Task: estimate the HSE06-D3(BJ) result for the band of the Si-N stretch of NH bonded to Hf and Si (mixed with the motion of the slab's own bonds; one mode per cell) at the reacting site after the step N-H* + HfCl4 → N-HfCl3* + HCl on (101)-oriented alpha-cristobalite SiO2 with 4.9 surface NH2 sites per nm² (1.6 nm² cell) (remark: such values missed their lab check in r2SCAN+rVV10; one of several forms of this termination; the product may have lower forms).
Answer: harmonic wavenumber 948 cm-1

Q: What does r2SCAN meta-GGA give for a B-vacancy complex in diamond cubic elemental silicon (charge +1, C3v symmetry, local vibrational mode: the only one, 2-fold degenerate)?
A: The harmonic wavenumber is 692 cm-1, the harmonic wavenumber (64-site cell, one k-point) is 687 cm-1 and the harmonic wavenumber (¹⁰B in place of ¹¹B at the defect's B) is 718 cm-1.